First-principles data

formula & space group & system & method & remark & result \\
\hline
SiSe2 & I4/mcm & B on Si's site & r²SCAN+rVV10 with HSE06 band edges & - & (0/−1) defect level above the top of the valence band 0.95 eV; (0/−1) defect level below the bottom of the conduction band 1.56 eV \\
wurtzite GaN & P6$_3$mc & interstitial W (W$_{i}$) & HSE & further charges may be stable & (+5/+4) defect level above the top of the valence band 0.28 eV; (+5/+4) defect level below the bottom of the conduction band 2.91 eV; (+4/+3) defect level above the top of the valence band 1.37 eV; (+4/+3) defect level below the bottom of the conduction band 1.83 eV; (+3/+2) defect level above the top of the valence band 1.50 eV; (+3/+2) defect level below the bottom of the conduction band 1.70 eV \\
Ta2O5 & Cm & C on O's site, site 4b at 0.43 0.27 0.38 & r²SCAN with HSE06 band edges & - & (−1/−2) defect level above the top of the valence band 3.02 eV; (−1/−2) defect level below the bottom of the conduction band 1.62 eV \\
LiNbO3-type ZnSnO$_3$ & - & substitutional Li impurity at the Zn site (LiZn) & DD-RSH-CAM & - & (+1/0) defect level above the top of the valence band 1.61 eV; (+1/0) defect level below the bottom of the conduction band 2.76 eV; (0/−1) defect level above the top of the valence band 1.78 eV; (0/−1) defect level below the bottom of the conduction band 2.59 eV \\
tetragonal Cu$_2$InAlTe$_4$ & I$\bar{4}$ & substitutional N impurity at the Te site (NTe) & DD-RSH-CAM & - & (0/−1) defect level above the top of the valence band 0.05 eV; (0/−1) defect level below the bottom of the conduction band 1.85 eV \\
CuHg2InS4 & Pmn21 & In on Hg's site & HSE & - & (+1/0) defect level above the top of the valence band 0.72 eV; (+1/0) defect level below the bottom of the conduction band 0.00 eV \\
monoclinic Ag$_6$W$_3$O$_8$(TeO$_3$)$_4$ & C2/c & O self-interstitial (O$_{i}$) & HSE & further charges may be stable & (0/−1) defect level above the top of the valence band 1.02 eV; (0/−1) defect level below the bottom of the conduction band 2.86 eV; (−1/−2) defect level above the top of the valence band 1.38 eV; (−1/−2) defect level below the bottom of the conduction band 2.50 eV \\
monoclinic Rb$_4$ThMo$_4$O$_{16}$ & C2/c & substitutional Y impurity at the Th site (YTh) & r²SCAN with HSE06 band edges & - & (0/−1) defect level above the top of the valence band 1.44 eV; (0/−1) defect level below the bottom of the conduction band 3.71 eV \\
Ba3NF3 & P21/m & F vacancy, site 2e at 0.65 0.25 0.61 & r²SCAN with HSE06 band edges & further charges may be stable & (+1/0) defect level above the top of the valence band 1.32 eV; (+1/0) defect level below the bottom of the conduction band 0.96 eV \\
α-quartz GeO$_2$ & - & H-Y pair (H$_{i}$–Y$_{Ge}$) & HSE & the host may rearrange around Y_Ge–H_i(-2); at or just beyond a band edge in HSE06 & (0/−2) defect level above the top of the valence band 5.46 eV; (0/−2) defect level below the bottom of the conduction band 0.01 eV \\
trigonal SrMg$_2$N$_2$ & P$\bar{3}$m1 & Mg-site vacancy (VMg) & HSE & - & (−1/−2) defect level above the top of the valence band 0.85 eV; (−1/−2) defect level below the bottom of the conduction band 2.06 eV \\
rhombohedral MgAl$_2$TiO$_6$ & R3 & substitutional F impurity at the O site (FO), site 9b at 0.06 0.7 0.28 & r²SCAN with HSE06 band edges & further charges may be stable & (+1/0) defect level above the top of the valence band 3.85 eV; (+1/0) defect level below the bottom of the conduction band 1.40 eV \\